Calculated properties

Calculations on monoclinic barium lanthanum niobium oxide (Ba2LaNbO6) (C2/m) with GW (G₀W₀@r2SCAN) yield a calculated bandgap of 4.9 eV.